formula; space group; case; functional; remark; result
BiSbIn2O6; R3; -; r2SCAN; -; formation energy -1.53 eV per atom
HgMg3S4; P-43m; -; PBEsol; -; "Poisson's ratio (Hill average) 0.364; longitudinal speed of sound in a polycrystal 4.752 km/s; transverse speed of sound in a polycrystal 2.196 km/s; elastic Debye temperature 258.3 K"
Mo4ZrNb; F-43m; -; HSE06; -; bulk modulus 227 GPa
MgZnO2; Cmmm; -0.75% biaxial strain in the (001) plane; PBEsol; -; volume 12.3 Å³ per atom
RbSbTe2; R3m; -; PET-MAD-S 1.6 (machine-learned potential); -; volume 38.0 Å³ per atom
NiCo4; I4/m; -; r2SCAN+rVV10; -; "density of states within about 0.4 eV of the Fermi level 0.891 states/eV per atom; spin polarisation near the Fermi level -71.28 %; largest spin moment on one atom 1.943 μB"
Nb8Ag; I4/mmm; +1% biaxial strain in the (001) plane; HSE06; -; volume 18.0 Å³ per atom
ZrHfCSi; Pmn2_1; -; HSE06; -; theoretical band gap 0.00 eV
Sn4CuNi; P4/mmm; +2.4% shear strain between [110] and [001]; r2SCAN; -; "mean distance to the nearest neighbour 2.710 Å; shortest distance from Cu to its first shell of neighbours 2.745 Å; longest distance from Cu to its first shell of neighbours 2.778 Å"
Hg2SiGeP4; I-4; -; SCAN0; -; volume 21.2 Å³ per atom
Lu2Ge2O7; C2/m; -; HISS; -; bulk modulus 150 GPa
AlMg2Y3; P4/mmm; -; PBEsol; -; "resistivity times mean free path, ρλ (in the basal plane) 16.07 10⁻¹⁶ Ω m²; resistivity times mean free path, ρλ (along c) 19.66 10⁻¹⁶ Ω m²; Poisson's ratio (Hill average) 0.263; longitudinal speed of sound in a polycrystal 4.858 km/s; transverse speed of sound in a polycrystal 2.754 km/s; elastic Debye temperature 311.0 K"
LuInSe2; R3m; -1% biaxial strain in the (0001) plane; PBEsol; -; volume 25.9 Å³ per atom
Hf2Ti2CN3; P-3m1; -; r2SCAN; -; "resistivity from phonons at 300 K (in the basal plane) 44.90 μΩ cm; resistivity from phonons at 300 K (along c) 17.05 μΩ cm; electron-phonon coupling constant λ 0.521; electrons' mean free path at 300 K 5.179 nm"
InAl5N6; P3m1; -; PBEsol; -; formation energy -1.16 eV per atom
SrBaTe2; R-3m; +3% uniaxial strain along [11-20]; SG4; -; lowest optical phonon at the zone centre (negative if imaginary) 78.39 cm⁻¹
Co2Si; Fm-3m; +1% biaxial strain in the (001) plane; OFR2; -; "density of states within about 0.2 eV of the Fermi level 1.391 states/eV per atom; mean Fermi velocity 3.053 10⁵ m/s; spin polarisation near the Fermi level -32.34 %; largest spin moment on one atom 0.208 μB; energy relative to the unstrained cell 1.929 meV/atom; mean in-plane stress, positive in tension 3.041 GPa"
AlGa7S8; P3m1; +1% uniaxial strain along [11-20]; PET-MAD-S 1.6+D3(BJ) (machine-learned potential); -; volume 21.5 Å³ per atom
AlAuTi; F-43m; -; PBEsol+DMFT; -; "largest lasting moment of a d shell in the paramagnet 0.016 μB; largest instantaneous moment of a d shell 1.638 μB"
Mg2Cd4STe5; P3m1; -; PBEsol; -; "hole mass (harmonic mean over directions) 0.239 m_e; shear modulus (Hill average) 13.75 GPa; Young's modulus (Hill average) 37.12 GPa; elastic constant C11 63.19 GPa; elastic constant C12 31.71 GPa"
Cu3Ni2Zn; P6/mmm; -; HSE12s; -; theoretical band gap 0.00 eV
PdSO4; C2/c; -; HSE06; -; theoretical band gap 3.23 eV
Y2BaO4; Cmcm; -; r2SCAN+rVV10; doubtful: it includes the strain energy of another functional's geometry; formation energy -3.62 eV per atom
AlAuTa; P4/nmm; -; PBEsol; -; "density of states within about 0.2 eV of the Fermi level 0.488 states/eV per atom; shear modulus (Hill average) 52.77 GPa; Young's modulus (Hill average) 142.2 GPa; elastic constant C11 197.6 GPa; elastic constant C12 138.1 GPa; elastic constant C13 121.8 GPa"
Al4AuPt; P4/mmm; -; LDA; doubtful: the k-mesh, or the interpolation on it, may be too coarse; highest zone-centre vibration of the computed cell 342.2 cm⁻¹
Sn2ZrHf3; P-4m2; -1.5% biaxial strain in the (001) plane; SCAN+rVV10; -; "density of states within about 0.2 eV of the Fermi level 0.603 states/eV per atom; energy relative to the unstrained cell 4.645 meV/atom; mean in-plane stress, positive in tension -2.462 GPa"
InTi3; I4/mmm; +1% uniaxial strain along [001]; r2SCAN; -; mean transverse strain -0.300 %
Cu2Ge2STe3; R3m; -; r2SCAN; without LO-TO splitting; highest zone-center phonon frequency 204 cm⁻¹
Ru2Mo3Cr; R-3m; +1.2% biaxial strain in the (11-20) plane; TM; -; "density of states within about 0.2 eV of the Fermi level 0.695 states/eV per atom; energy relative to the unstrained cell 5.835 meV/atom; mean in-plane stress, positive in tension 5.497 GPa"
Sn2InCu6Rh3; C2/m; +4.5% shear strain between [010] and [100]; HISS; -; theoretical band gap 0.00 eV
ScLu3C2F4; Cm; -; HSE06; -; theoretical smallest direct gap 1.908 eV
AlIn3SbP3; Pmm2; -; r2SCAN; -; lowest optical phonon at the zone centre (negative if imaginary) 62.67 cm⁻¹